Computed values

compound; case; method; remark; result
H-passivated Si(111) slab, one H per top Si atom, with 3.5 HCl per square nanometre adsorbed on it; removal of one surface atom as SiCl3(g), 1.15 nm² slab cell; r²SCAN+rVV10; "not checked against measurements; a rebuilt layer, which a real surface needn't reach; an upper bound"; removal energy at the easiest site found, with any ligands taken from the surface 3.03 eV
amorphous Al2O3 with 7.2 OH per nm²; "MoO2Cl2 adsorbed on a full inhibitor layer of 1,2,4-triazole (bound by triazole + OH* → C2H2N3* + H2O; 2.7 per nm²), less one molecule per cell,, 1.11 nm² cell, gas at 10 Pa"; transition-state theory on rev-vdW-DF2//r²SCAN+rVV10; "not checked against measurements; one patch of a glass that a learned potential made; the slab has a lower form; with estimated vibrations"; log₁₀ of the equilibrium fractional surface coverage of the undissociated molecule at 400 °C, reactions excluded -3.5
4 Rh atoms clustered on an α-cristobalite SiO₂(101) surface having 4.9 single surface hydroxyls (one OH per Si) per nm²; without surface reaction; HSE06+D3(BJ)//r²SCAN+rVV10; "the same calculation in r2SCAN+rVV10 missed its lab check; may include a change of the surface itself; rests on an intact structure that is metastable against reacting with the surface"; energy of the heaped or upright form less the flat-lying form -0.64 eV
a-In–Ga–Zn–O with cation ratio In:Ga:Zn = 1:2:1; "O atom (bonded to 2 Ga and 1 Zn; to 3 Ga without the defect; 2.59 Å from the defect) at an O vacancy holding one H (charge -1; as H on metal; the missing O was bonded to 3 Ga; nearest metals In at 1.6 Å, Zn at 1.7 Å, In at 2.6 Å, Ga at 2.7 Å and Zn at 3.9 Å)"; LAK on r²SCAN geometries; "such values missed their lab check; a learned potential made the glass; metals trap two of the electrons, and in HSE06 such forms are almost never as stable as charge +1"; NQCC C_Q for ¹⁷O 4.38 MHz